| compound | system | functional | remark | quadrupole coupling C_Q of ⁷¹Ga [MHz] | field-gradient asymmetry η |
|---|---|---|---|---|---|
| InGaZnO4 (amorphous, low density, 5.24 g/cm³) | Ga atom (bonded to 4 O; 3.29 Å from the defect) at an O vacancy (charge 0; the missing O was bonded to 2 Ga and 1 Zn; nearest metals Ga at 1.4 Å, Ga at 1.6 Å, Zn at 2.2 Å, Ga at 3.3 Å and In at 3.3 Å) | r2SCAN meta-GGA | such values missed their lab check; a learned potential made the glass | -7.8 | 0.88 |